Computed values

AlMoB MAB phase(001) surface, film thickness 6.2 Å by PET-OMAD-S (machine-learned potential) → γ_surf 2.83 J/m2